First-principles data

[PBEsol] inverse perovskite InSc₃N: energy of formation = -1.23 eV per atom
[LDA] ScRbGeBr₃Cl₃ (P1, No. 1) (remark: doubtful: it includes the strain energy of another functional's geometry): energy of formation = -1.73 eV per atom
[revTPSS] In₄Cu₂SbPS₄ (C222, No. 21) (remark: doubtful: it includes the strain energy of another functional's geometry): energy of formation = -0.24 eV per atom
[r2SCAN+SOC] RhSrNaF₆ (P312, No. 149): energy of formation = -2.91 eV per atom